Simulation summary

Calculations on an interstitial C atom close to the interface between SiO2 and 4H-SiC(11-20) (in 4H-SiC at 6.3 Å from interface 2, charge-dependent bonding: 1 C + 2 Si (+2), 1 C + 3 Si (-2)) with HSE06 (remark: one site in one model; shallow levels aren't counted) yield an equilibrium charge state for EF = E_VBM of 4H-SiC of 2 e and an equilibrium charge state at EF = EC in 4H-SiC of -2 e.
Calculations on a substitutional calcium impurity at the cobalt site in CoSi2 (space group Fm-3m) (chemical potentials bounded by the elemental phases or spontaneous vacancy formation, competing compounds not considered) with PBEsol on r2SCAN geometries (remark: not checked against measurements) yield a Ca impurity formation energy in the Co-rich limit, referenced to bulk Ca of 5.04 eV and a Ca impurity formation energy in the Si-rich limit, referenced to bulk Ca of 3.31 eV.
Calculations on an O atom (bonded to 2 Si at 1.61 to 1.62 Å with an angle of 141°; 2.0 Å from the defect's centre; 1.8 Å into the amorphous SiO2 from the interface) at a Si dangling bond (backed by two O and one Si) with added F (charge 0; 1.7 Å into the amorphous SiO2 from the interface) in a stack of SiO2 film on the Si(110) substrate with PBEsol ΔSCF on HSE06 geometries (remark: atoms' shifts narrowly missed their lab check; one small model of the interface) yield a ΔBE(O 1s) vs. the interior mean of defect-free amorphous SiO2 of -0.44 eV, an O 1s binding energy shift due to initial-state effects, relative to the line averaged over the interior of the amorphous SiO2 before the defect is introduced of 0.12 eV and a core-hole screening part of the oxygen 1s XPS peak shift from the mean position inside the defect-free amorphous SiO2 layer of -0.56 eV.
With HSE06-D3(BJ)//r2SCAN+rVV10, we obtain for a neutral Sb atom on Si's site in 2×1-reconstructed clean Si(001) (2.36 nm² surface cell) (remark: r2SCAN+rVV10 missed its lab check; its electronic state is in doubt; may include the trapping of the dopant's carrier; the reference's carrier lies at the surface, so it depends on that one's depth) a layer-9-to-layer-2 segregation energy, negative values favour segregation of -0.48 eV.
Calculations on the aqueous cleavage of the Si-Sb bond of SiF3-SbH2 (a cluster model of antimony-doped silicon) by F⁻ (1 M etchant, 3 more waters treated explicitly, associative channel) with PBE0-D3(BJ)/SMD//B3LYP-D4 (remark: this method missed its lab check; no saddle was found, so a constrained structure stands in for it) yield a ΔG of TS1 for Si-F bond formation at 25 °C with respect to the separate reactants of 36.0 kJ mol⁻¹.
Calculations on Sb at the Σ9 (221)[1-10] symmetric tilt grain boundary in bcc Mo (substituting for Mo 1.8 Å from the boundary plane, one solute atom per 0.89 nm²) with r2SCAN (remark: this method missed its lab check) yield a segregation energy from substitutional solution in bulk molybdenum (negative when the solute is bound) of -0.72 eV.
Calculations on the etch step (*Ge)2GeI2 + I2(g) → (*Ge)GeI3 + *GeI (I2 breaking the Ge-Ge back bond; once the site has reacted with 1 HI) on Ge(111):H with one H per top Ge (1.25 nm² surface cell) with HSE06-D3(BJ)//r2SCAN+rVV10 (remark: r2SCAN+rVV10 missed its lab check on barriers; a lower path may exist; other bonds change too) yield an activation energy Ea, referenced to the adsorbed state of 1.52 eV, a transition-state energy relative to the separated reactants of 0.73 eV and a largest cumulative energy rise between any state and a later one on the reaction pathway of 1.52 eV.
Calculations on a surface Cu atom (bonded to O, and to C, O and Mo of the adsorbate; 0.7 Å below the adsorbate-free surface's top heavy atom) beside intact adsorbed Mo(CO)6 on bare Cu2O(111) (coverage 0.81 per nm²) with r2SCAN+rVV10 (remark: another termination may be more stable; the surface is metastable, as it has a lower form; partly dissociated, with a bond stretched by over 18%; includes a rearrangement of the slab; a bond of the surface opens) yield an interatomic distance between bonded Cu and O atoms of 1.91 angstrom, a Cu(surface)-C(adsorbate) bond distance of 2.00 angstrom, a Cu(surface)-O(adsorbate) bond distance of 2.34 angstrom and a Cu(surface)-Mo(adsorbate) bond distance of 2.77 angstrom.